SevenNet-0+D3(BJ) (machine-learned potential) predicts that Mg$_2$SiO$_4$ (No. 36) has a formation enthalpy of -2.78 eV atom⁻¹. Experimentally, Mg2SiO4 (olivine, Pnma) has a formation enthalpy of -508.2 kcal/mol (298 K).
PBEsol gives CdNaRbF$_6$ (No. 149) (remark: doubtful: a missing or small moment may come from starting with too little spin, or none) a formation enthalpy of -1.86 eV atom⁻¹.
RPA@r²SCAN predicts that Ta$_2$Se (No. 129) has a formation enthalpy of -0.52 eV atom⁻¹.
optB88-vdW predicts that Zn$_4$SSe$_2$Te (No. 8) (remark: doubtful: it includes the strain energy of another functional's geometry) has a formation enthalpy of -0.66 eV atom⁻¹.
r2SCAN predicts that Ag$_6$Mg$_4$SrBa (No. 191) has a formation enthalpy of -0.19 eV atom⁻¹.
PBEsol predicts that Au$_2$ScMg (No. 194) has a formation enthalpy of -0.71 eV atom⁻¹.
PBEsol gives Ni$_4$BC (No. 123) a formation enthalpy of -0.03 eV atom⁻¹.
MACE-MPA-0 (machine-learned potential) gives ZnAuY$_2$ (No. 6) (remark: doubtful) a formation enthalpy of -0.61 eV atom⁻¹.